With DFT (PBEsol), we obtain for W(110) (Im-3m) (film 15.6 angstroms in thickness) a workfunction of 4.9 eV. Measurements on it find a work function of 5.25 eV ((110) face, clean surface).